First-principles data

We ran mTASK on Rb2SiH6 (Fm-3m) (-2% biaxial strain in the (111) plane) and found that its hole mass (harmonic mean over directions) is 2.604 m_e. We ran GFN1-xTB (tight binding) on TiSSe (I212121) (+2% uniaxial strain along [010]) (remark: doubtful: it relaxed to a cell whose proportions differ from the given one's by over 8%) and found that its hole mass (harmonic mean over directions) is 3.236 m_e, its energy relative to the unstrained cell is 0.357 meV/atom and its uniaxial stress, positive in tension is 0.242 GPa. We ran MS2 on AuGeInSe4 (I-4) (remark: doubtful) and found that its hole mass (harmonic mean over directions) is 0.288 m_e. When PtS10Ti4 (C2/m) is calculated with r²SCAN+rVV10, the hole mass (harmonic mean over directions) is 0.338 m_e. When CdLi2STe (P3m1) is calculated with r2SCAN, the hole mass (harmonic mean over directions) is 0.380 m_e. We ran mBJ on HfLaNO2 (Pmma) and found that its hole mass (harmonic mean over directions) is 0.827 m_e. We ran r2SCAN on AsHMgZn (R-3m) and found that its hole mass (harmonic mean over directions) is 0.853 m_e. When C3H5NS2 (P-1) (at 6 GPa) is calculated with r2SCAN, the hole mass (harmonic mean over directions) is 0.910 m_e. We ran PBEsol on 2H-CuO2Y (P6_3/mmc) (-4.5% biaxial strain in (0001), no Poisson relaxation) (remark: doubtful) and found that its hole mass (harmonic mean over directions) is 8.029 m_e. We ran r²SCAN+rVV10 on SnBr2 (Pnma) (+3% uniaxial strain along [001]) and found that its hole mass (harmonic mean over directions) is 1.553 m_e, its energy relative to the unstrained cell is 0.781 meV/atom and its uniaxial stress, positive in tension is 0.249 GPa. When CoH6LiPb (P3m1) is calculated with r2SCAN (remark: doubtful), the hole mass (harmonic mean over directions) is 3.217 m_e. We ran TPSS on tetragonal lanthanum orthovanadate (-2% uniaxial strain parallel to [100]) (remark: doubtful) and found that its hole mass (harmonic mean over directions) is 1.486 m_e.